crystal	symmetry	system	method	remark	calculated band gap [eV]
ScTiCr₂B₆	Amm2, #38	nonmagnetic calculation	DFT-r2SCAN	-	0.00
Li3Ni2RuO6	C2	-	PBE0	-	3.21
Sr2Sb2Te	I4/mmm	-	DFT-r2SCAN	-	0.00
Ba₃InS₄Cl	I4/mcm, #140	-	DFT-r2SCAN	-	3.31
CaBe₂N₂	Pnma, #62	-	DFT-PBE	-	2.49
CsMg₂Mn₂As₃	P4mm, #99	-	DFT-r2SCAN	-	0.96
Lu₂NiAs₂	P6₃/mmc, #194	-	DFT-r2SCAN	-	0.00
V₃OF₅	Pmn2₁, #31	-	r2SCAN+U	-	0.69
MnP₄O₁₁	P1̄, #2	-	r2SCAN+U	-	4.16
Ba2PrNbO6	R-3	-	GW (G0W0 from r2SCAN)	4f levels left out	5.06
europium borate	R3m, #160	-	r2SCAN+rVV10	-	0.12
LiBi₃O₆	R3̄, #148	-	r2SCAN+D4	-	2.31
Fe₂PtGa	F4̄3m, #216	-	DFT-r2SCAN	-	0.00
thiodithiazyl dichloride	P2₁, #4	-	r2SCAN+rVV10	-	1.02
SrCdSb₂	Imm2, #44	-	DFT-HSE06	-	0.23
rubidium hexachloroantimonate(V)	R3̄, #148	-	DFT-PBE	-	1.82
LiAgBi₂Se₄	P3̄m1, #164	-	r2SCAN+rVV10	-	0.97
LiMnP	P4/nmm, #129	-	HSE06+D3	-	1.37
potassium alanate	I4₁/a, #88	-	evGW0	-	7.98
BaAlBO₄	R3c, #161	-	DD-r2SCANH with spin-orbit coupling	-	7.92
Cs₂NaIrF₆	P3̄m1, #164	-	DFT-HSE06	-	4.80
ordered LiBr₀.₅Cl₁.₅	R3̄m, #166	-	DFT-HSE06	-	2.96
Cs₂NaVO₄	P2₁/m, #11	-	DFT-HSE06	-	5.58
KLa₂CuTe₆	C2/c, #15	-	DFT-HSE06	-	0.35